[r²SCAN+rVV10] amorphous Si3N4 film surface with NH2 and NH site densities of 4.3 and 4.3 nm⁻², respectively, Ge2H6 adsorbed, 1.16 nm² supercell (remark: one patch of a glass that a learned potential made; the slab has a lower form): minimum Ge(molecule)–N(surface) distance = 3.33 angstrom, Q_Bader(adsorbate) = 0.00 e